According to MS-B86bl, a neutral hydrogen interstitial defect (Hᵢ) in Ca₈PdAu₅ [#82] (calculated in a cell of 28 atoms) has a density of states within about 0.4 eV of the Fermi level of 0.484 states/eV per atom.